Simulation summary

crystal	system	method	remark	thermodynamic charge-state transition energy (+2/0) from the top of the silicon valence band [eV]
oxygen vacancy near the interface of silicon (001) with SiO$_2$	3.1 Å into the amorphous SiO2 from interface 2, at a site bonded to 2 Si	HISS	one site in one model; one charge is only metastable; its rebonding leaves an atom further out short of a bond; the defect moves or rebonds away from this site; not converged with the cell's size; the same calculation in HSE06 missed its lab check	-0.71